PtIr (space group R-3m, rhombohedral), (1+1) SL | GGA-PBEsol | resistivity times mean free path, ρλ (along c) 3.896 10⁻¹⁶ Ω m²
RhPd (space group R-3m, rhombohedral), (1+1) SL | GGA-PBE | resistivity times mean free path, ρλ (along c) 3.783 10⁻¹⁶ Ω m²
PtRh (space group P4/mmm, tetragonal), (1+1) SL | GGA-PBE | resistivity times mean free path, ρλ (along c) 3.204 10⁻¹⁶ Ω m²
CuRh (space group R-3m), 2 + 2 superlattice | GGA-PBEsol | resistivity times mean free path, ρλ (along c) 7.744 10⁻¹⁶ Ω m²
TiZr (space group P-6m2, hexagonal), (1+1) SL | GGA-PBEsol | resistivity times mean free path, ρλ (along c) 14.31 10⁻¹⁶ Ω m²
alpha-Co (space group P63/mmc, hexagonal) | GGA-PBEsol | resistivity times mean free path, ρλ (along c) 4.703 10⁻¹⁶ Ω m²
NiTc (space group P4/mmm, tetragonal), (1+1) SL | r²SCAN | resistivity times mean free path, ρλ (along c) 4.960 10⁻¹⁶ Ω m²
hcp Ru (space group P63/mmc) | GGA-PBEsol | resistivity times mean free path, ρλ (along c) 3.781 10⁻¹⁶ Ω m²
LiAg (space group R-3m), 1 + 1 superlattice | LDA | resistivity times mean free path, ρλ (along c) 11.29 10⁻¹⁶ Ω m²
OsRu (space group P-3m1, trigonal), (2+2) SL | GGA-PBEsol | resistivity times mean free path, ρλ (along c) 4.306 10⁻¹⁶ Ω m²
In (space group I4/mmm) | GGA-PBE | resistivity times mean free path, ρλ (along c) 7.906 10⁻¹⁶ Ω m²
CrV (space group P4/mmm, tetragonal), (3+3) SL | GGA-PBEsol | resistivity times mean free path, ρλ (along c) 8.330 10⁻¹⁶ Ω m²
RuIr (space group P4/mmm), 1 + 1 superlattice | GGA-PBE | resistivity times mean free path, ρλ (along c) 4.142 10⁻¹⁶ Ω m²
α-Zr (space group P63/mmc, hexagonal) | GGA-PBEsol | resistivity times mean free path, ρλ (along c) 9.477 10⁻¹⁶ Ω m²
SnIn (space group P4/mmm, tetragonal), (1+1) SL | LDA | resistivity times mean free path, ρλ (along c) 7.531 10⁻¹⁶ Ω m²